DFT results

Formula  Space group  Case  Theory  Lattice heat conductivity [W/m·K]  κ_L (isotopically pure) [W/m·K]  Polycrystalline lattice thermal conductivity (100 nm grain size) [W/m·K]  Thermal diffusivity α (lattice only) [mm²/s]  Constant-volume heat capacity [MJ/(m³ K)]  Mode-heat-capacity-weighted average anharmonic linewidth as a percentage of frequency
Tb3Si2S8I  C2/c  at a temperature of 300 K  r2SCAN  0.77  0.77  0.66  0.48  1.61  3.4
CoSF  P2/m  at a temperature of 600 K  r2SCAN  4.0  4.0  3.3  1.3  2.98  4.1
Ruddlesden-Popper SrSm2Al2O7  -  at a temperature of 300 K  r2SCAN  7.0  7.0  5.2  2.5  2.76  2.6
CuZn2AlTe4  I-42m  at a temperature of 300 K  r2SCAN+rVV10  12  13  4.7  8.7  1.43  1.0